Computed values

We ran r2SCAN+rVV10 on SnCoNiS4 (No. 91) and found that its formation energy is -0.52 eV per atom.
When the (11-23) surface of TlZn2AuO4 (R-3m) is calculated with r2SCAN, the surface energy is 0.94 J/m².
We ran r2SCAN+U on Rh6FeCu5O13 (No. 4) and found that its volume is 11.5 Å³ per atom.
When Ni3BeSi4 (P-1) is calculated with r2SCAN, the volume is 11.9 Å³ per atom.
When VZn3O5 (No. 29) is calculated with r2SCAN+U, the volume is 11.3 Å³ per atom.
We ran r2SCAN on double perovskite IrCaBa2O6 and found that its density is 6.83 g/cm³, its energy above competing phases is -96 meV/atom and its cohesive energy is 5.43 eV/atom.
When GaV8C4 (No. 12) is calculated with PBEsol+DMFT at 600 K with a fixed double counting, the magnetic ions' share of the states at the poorer edge of the gap by DMFT, taken as 0 if there is no gap or a wide band sets it is 0.00 %.
When ZnAgCoMoVSi (No. 1) is calculated with r2SCAN, the formation energy is 0.09 eV per atom.
When ScSb3Te6 (No. 164) is calculated with r2SCAN+rVV10, the density is 6.24 g/cm³, the energy above competing phases is 62 meV/atom, the cohesive energy is 3.16 eV/atom and the states at Fermi level is 0.03 per eV per atom.
We ran r2SCAN on Rh3PtTe8 (No. 164) and found that its bulk modulus is 50 GPa.
We ran r2SCAN on the (331) surface of Co7Rh (Fm-3m) and found that its surface energy is 2.52 J/m².
We ran PBEsol+DMFT at 600 K with a fixed double counting on Fe5VSc3 (No. 166) (double counting: fixed, bands: pbesol, kelvin: 600) and found that its magnetic ions' share of the states at the poorer edge of the gap by DMFT, taken as 0 if there is no gap or a wide band sets it is 0.00 %.
We ran r2SCAN on ZnAg2O4 (No. 227) and found that its volume is 12.4 Å³ per atom.
When RuScN (No. 51) (no spin) is calculated with r2SCAN, the density is 6.97 g/cm³, the cohesive energy is 6.32 eV/atom and the states at Fermi level is 0.349 per eV per atom.
When PuNi3-type Fe3Th is calculated with r2SCAN, the largest atomic moment is 2.75 μB, the magnetisation is 1.16 T, the size of the spin polarisation at Fermi level is 45 % and the lead of parallel spins over the best other order is 20 meV per magnetic atom. Experimentally, Fe3Th (R-3m) has a saturation moment per atom of 1.03 μB (PuNi3 type, 0 K).
We ran r2SCAN on Ag6SnF12 (R-3) (remark: the magnetic order is undecided) and found that its net magnetic moment is 0.11 μB per atom.
We ran r2SCAN on CaPbO3 (Pnma) and found that its net magnetic moment is 0.00 μB per atom.
We ran r2SCAN+U on MoTiNiO6 (No. 14) and found that its computed band gap is 2.50 eV.
We ran r2SCAN+U+rVV10 on Co2Sb2O5 (P1) and found that its net magnetic moment is 0.00 μB per atom.
When RuFe3Y2 (No. 166) is calculated with r2SCAN, the volume is 17.1 Å³ per atom.
We ran r2SCAN on LiB2C5N (Imm2) and found that its volume is 9.4 Å³ per atom.
We ran r2SCAN+rVV10 on NbRuS4 (Pc) and found that its volume is 16.9 Å³ per atom.
We ran HSE06 on GaBiCaB2O7 (No. 35) and found that its computed band gap is 4.98 eV.
When Mn2BeF6 (No. 62) is calculated with r2SCAN+U, the shear modulus is 31 GPa and the Young's modulus is 83 GPa.
We ran r2SCAN+U on MnCo3F12 (No. 2) (remark: the magnetic order is undecided) and found that its largest atomic moment is 3.11 μB, its magnetisation is 0.37 T and its lead of parallel spins over the best other order is -60 meV per magnetic atom.
When Pt3Sr2O8 (No. 166) is calculated with r2SCANh, the computed least direct gap is 2.19 eV, the density is 8.01 g/cm³ and the energy above competing phases is -26 meV/atom.
We ran r2SCAN on Au5Ru3 (No. 164) and found that its formation energy is 0.05 eV per atom.
We ran r2SCAN on the (211) surface of WIr2O6 (No. 136) and found that its surface energy is 1.57 J/m².
We ran PBEsol on Be8Cu3Co5 (No. 221) and found that its shear modulus is 120 GPa and its Young's modulus is 297 GPa.
When the (112) surface of Mn5Nb4Li6H30 (No. 82) (no spin) is calculated with r2SCAN, the surface energy is 1.08 J/m².
We ran r2SCAN on Sn4Pd15Y (No. 123) and found that its density is 11.01 g/cm³, its energy above competing phases is 2 meV/atom, its cohesive energy is 4.49 eV/atom and its states at Fermi level is 0.13 per eV per atom.
We ran r2SCAN+rVV10 on the (110) surface of CoFeV2 (No. 225) and found that its work function is 4.55 eV.